Formula	System	Method	Remark	Result
reaction Cu(hfac)2* → Cu(hfac)* + hfac* on Al-terminated θ-CuAl2(001) precovered with 0.5 hfac per nm²	1.83 nm² cell, hfac: hexafluoroacetylacetonate	harmonic transition-state theory on optB88-vdW//rev-vdW-DF2	the same calculation in rev-vdW-DF2 missed its lab check on clean surfaces' barriers; the surface itself rearranges; no saddle was found on the path; may be too fast, as any rise to the separated fragments isn't counted	log10 γ (reaction probability per gas-phase collision with the surface, no blocking by the layer, 300 °C) 0.0
layer of atomic F on the Al/Ir-terminated IrAl(110) surface	9.8 F atoms per nm²	RPBE on rescaled rev-vdW-DF2 geometries	the same calculation in rev-vdW-DF2 missed its lab check on pure metals; the layer reconstructs the surface, and other reconstructions may be lower	mean adsorption energy per F atom (F taken from gaseous HF minus ½ H2, negative if exothermic) -0.51 eV
SiO2(101) (α-cristobalite, single SiOH: 4.9 nm⁻²)	Hf atom (in a molecule with no bond to the surface; bonded to O and 11 C) of intact adsorbed Hf(MeCp)2Me(OMe), adsorbed at a surface density of 0.61 × 10¹⁴ per cm²	PBEsol ΔSCF on r²SCAN+rVV10 geometries	its lab check passed, but had no case like this; its calibration, in a metal, may not carry over; less sure for a transition metal in a compound	binding energy E_b of the hafnium 4f7/2 level with respect to the vacuum level of the surface without adsorbates (calibrated to one measured line) 20.93 eV
W(110) (clean surface)	C atom (in C2H5Al; bonded to 3 H and C) of reacted AlEt3 (split into C2H5Al (on W) and 2 × C2H5 (on W)), adsorbed at a surface density of 0.88 × 10¹⁴ per cm²	PBEsol ΔSCF on r²SCAN+rVV10 geometries	its lab check passed, but had no case like this; other products may be lower; the hole is probably overscreened in this small cell; a charge-transfer final state, so the main line may lie higher	C 1s binding energy (referenced to the Fermi level, calibrated to one measured line) 285.10 eV
amorphous SiO2 with an amorphous Hf0.5Zr0.5O2 overlayer	mean line of the regular O atoms inside the amorphous Hf0.5Zr0.5O2 in a stack	r²SCAN ΔSCF on HSE06 geometries	one small model of the interface	O 1s BE vs. amorphous Hf0.5Zr0.5O2 VBM (calibrated to one measured line) 528.10 eV
slab model of the orthorhombic Pca21 ZrO2 (101) surface (free-standing, 12 cation layers)	P ∥ c, F⁻(ads) on the P+ face and substitutional F_O on the P− face, 1 of each per 37 Å² cell	r²SCAN+rVV10	not checked against measurements	interlayer relaxation between cation layers 1 and 2 relative to the bulk (numbered from the positive polar surface) -8.4 %; interlayer relaxation between cation layers 2 and 3 relative to the bulk (numbered from the positive polar surface) 0.4 %; interlayer relaxation between cation layers 3 and 4 relative to the bulk (numbered from the positive polar surface) 0.3 %; interlayer relaxation between cation layers 4 and 5 relative to the bulk (numbered from the positive polar surface) -0.3 %; interlayer relaxation between cation layers 5 and 6 relative to the bulk (numbered from the positive polar surface) -0.4 %; interlayer relaxation between cation layers 6 and 7 relative to the bulk (numbered from the positive polar surface) 0.1 %
the gas-phase reaction PtO → Pt + O	-	rev-vdW-DF2//PBE0-D3(BJ)	not checked against measurements; spin-orbit coupling is treated only roughly; a ground state's spin is unsure	ΔH_298K of reaction 449.1 kJ mol⁻¹
alpha-aluminium oxide	substitutional tin on the aluminum site, in the q = +1 charge state	HSE06 (partly with r²SCAN force constants) + T-matrix	not checked against measurements; the defect's scattering is probably a little low; a weak resonance can come from the cell's size	resonance frequency for phonon scattering 4.7 THz
bare Pt(111) slab	reaction [C6H15O3Si]* + Ru(tmm)(CO)3 → [C6H15O3Si]Ru(tmm)(CO)2* + CO (Ru(tmm)(CO)3 = tricarbonyl(trimethylenemethane)ruthenium) at a full inhibitor layer of trimethoxy(propyl)silane (bound by Si(nPr)(OMe)3 → SiC6H15O3* + ½ H2; 1.8 per nm²), supercell area of 1.67 nm²	r²SCAN+rVV10	not checked against measurements	reaction energy to the adsorbed products, relative to the separated reactants 0.88 eV; reaction energy between isolated reactants and isolated products 1.10 eV
BF3 adsorbed on Si(100)-(2×1), with one Cl on each dimer atom	coverage 0.85 per nm², intact	HSE06-D3//r²SCAN+rVV10	not checked against measurements	electronic adsorption energy ΔE_ads, exothermic negative -0.14 eV
single Cu adatom on Co(1 ML, pseudomorphic)/Ru(0001)	-	GGA-PBEsol	the added element's arrangement is assumed	minimum adatom–Co distance in the ground-state adsorption geometry 2.35 Å; perpendicular height over the clean surface's highest atom, in the most favorable site 1.69 Å; Bader charge in the ground-state adsorption site -0.08 e; size of the adatom's Hirshfeld spin moment at its lowest-energy binding site 0.11 Bohr magnetons; E_hcp − E_fcc -0.016 eV
gaseous WH6	name: tungsten hexahydride	ωB97M-V//ωB97X-D3(BJ)	not checked against measurements	IP_vert 10.84 eV; AIE (cation rearranges) 8.60 eV; E(neutral) − E(anion) with both at the neutral equilibrium geometry 0.90 eV; adiabatic electron affinity (EA_a) 1.58 eV; VDE of the anion 2.56 eV
InGaZnO4 in a low-density amorphous state at 4.75 g/cm³	In atom (with a share of the trapped electrons; neighbours O at 2.14, 2.20 and 2.38 Å; nearest metal Zn at 2.75 Å; 3.74 Å from the defect) at an O vacancy holding one H (charge -1; as H on metal; the missing O was bonded to 2 In and 1 Ga; nearest metals Ga at 1.7 Å, In at 1.9 Å, Ga at 3.3 Å, Zn at 3.6 Å and In at 3.7 Å)	r²SCAN	such values missed their lab check, which had only other elements; a learned potential made the glass; it may ionize in a larger cell; metals trap two of the electrons, and in HSE06 such forms are almost never as stable as charge +1	¹¹⁵In quadrupolar coupling constant C_Q 258 MHz; quadrupolar asymmetry parameter η_Q 0.66
cleavage of HCl* to Cl* + H* on Mo(110) with a preadsorbed C adlayer of areal density 5.3 nm⁻²	A = 1.12 nm²	harmonic transition-state theory on rev-vdW-DF2	this method missed its lab check on clean surfaces' barriers; an adsorbed state may be short-lived; the layer has a lower arrangement that the search missed; the saddle is mainly another motion than the bond's breaking	lg(k_fwd/s⁻¹) at 200 °C 12.3; lg(k_fwd/s⁻¹) at 300 °C 12.4; lg(k_fwd/s⁻¹) at 400 °C 12.5
hydroxylated monoclinic HfO2(-111) with 2.3 terminal OH, 2.3 bridging OH and 2.3 H2O per nm², with PH3 adsorbed	intact molecule, surface coverage 0.76 nm^-2	r²SCAN+rVV10	-	Bader charge on the adsorbate (net, positive for electron loss) 0.07 e; shift in the local vacuum level above the surface upon adsorption -0.31 eV
reaction Ir(CH3NC(CH2)NCH3)(CO)2* → Ir(CO)2* + CH3NC(CH2)NCH3* on Si-terminated IrSi(011) (axes b < a < c)	-	rev-vdW-DF2	this method puts whole depositions too far uphill	ΔE_r (each adsorbed species calculated separately) -0.37 eV
lone platinum adatom on suspended monolayer 1H-WSe2 with one oxygen dopant replacing an Se atom of the upper face	-	HSE06+rVV10 on r²SCAN+rVV10 geometries	not checked against measurements	permeation barrier through the sheet from the upper side, relative to the adsorption site where the atom lands 2.16 eV; E_a for penetration of the sheet from below, from the landing site 2.39 eV
gas-phase formation of WHCl4 and SiHCl3 from WCl5 and SiH2Cl2 via ligand exchange	-	ωB97M-V//ωB97X-D3(BJ)	not checked against measurements; strong spin-orbit coupling is left out	298 K reaction enthalpy -15.9 kJ mol⁻¹; ΔG_r at 1 bar and 100 °C -22.1 kJ mol⁻¹; ΔG_r at 1 bar and 200 °C -23.8 kJ mol⁻¹; ΔG_r at 1 bar and 300 °C -25.4 kJ mol⁻¹; ΔG_r at 1 bar and 400 °C -27.1 kJ mol⁻¹
gas-phase reaction SbMe2(NH2) → SbMe2 + NH2	-	a collision-limit estimate on PBE0-D3(BJ)	not checked against measurements	upper-bound log10 k(p→∞) at 200 °C, with k in s⁻¹ -11.7; upper-bound log10 k(p→∞) at 300 °C, with k in s⁻¹ -6.6; upper-bound log10 k(p→∞) at 400 °C, with k in s⁻¹ -3.1
amorphous In-Zn oxide (In:Zn = 1:3)	Zn atom (neighbours O at 1.92, 1.95 and 1.99 Å; H at 1.61 Å; nearest metal Zn at 2.50 Å; 1.61 Å from the defect) at an O vacancy holding one H (charge +1; as H on metal; the missing O was bonded to 1 In and 3 Zn; nearest metals Zn at 1.7 Å, In at 2.1 Å, Zn at 2.2 Å, Zn at 2.5 Å and Zn at 3.1 Å)	r²SCAN	such values missed their lab check; a learned potential made the glass	⁶⁷Zn quadrupolar coupling constant C_Q 14.2 MHz; quadrupolar asymmetry parameter η_Q 0.73
amorphous In-Ga-Zn-O (In:Ga:Zn = 2:1:3)	O atom (bonded to 4 In; 3.26 Å from the defect) at interstitial H (charge -1; as H on metal; nearest metals Zn at 1.7 Å, In at 2.0 Å, Zn at 3.0 Å, In at 3.0 Å and Zn at 3.5 Å)	HSE06 on r²SCAN geometries	such values missed their lab check; a learned potential made the glass; usually not the lowest form at this charge; the sign means little, as η is near 1	C_Q (e²qQ/h) of ¹⁷O 1.56 MHz
ZrO2 in the polar orthorhombic phase (space group Pca2_1, No. 29) with uncompensated V_O on 4.69% of O sites	stress-free Zr32O61 cell, monodomain, 1 = long axis, 3 = polarization direction with fluorite as the nonpolar reference	r²SCAN	not checked against measurements	d33 piezoelectric coefficient -4.6 pm/V; d31 piezoelectric coefficient -2.1 pm/V; d32 piezoelectric coefficient -2.7 pm/V; d15 piezoelectric coefficient -3.0 pm/V; d24 piezoelectric coefficient 8.3 pm/V; substrate-clamped piezoelectric response d33,f along c -6.17 pm/V
BPSG with an atomic ratio B:P:Si = 3:2:14 (modeled as Si28B6P4O75)	reaction Si-O + NH3 → Si-NH2 + H-O of one molecule with one Si-O bond, for one representative 1.61 Å Si–O bond, attacked Si coordinated by 4 O, leaving O by 2 Si, Si–O–Si angle 150°	r²SCAN+rVV10	this method missed its lab check on reaction energies; the glass is a bond-switching model	net reaction energy E_rxn (reference: molecule in vacuum and empty glass matrix, negative values favorable) 0.87 eV
single gas-phase pair of neutral Si and Ar atoms	state: lowest found, energy reference: free atoms	scalar-relativistic PBE0	not checked against measurements	energy relative to the separated atoms at R = 1.6 Å 6.657 eV; energy relative to the separated atoms at R = 1.8 Å 2.992 eV; energy relative to the separated atoms at R = 2 Å 1.343 eV; energy relative to the separated atoms at R = 2.2 Å 0.575 eV; energy relative to the separated atoms at R = 2.4 Å 0.216 eV; energy relative to the separated atoms at R = 2.6 Å 0.055 eV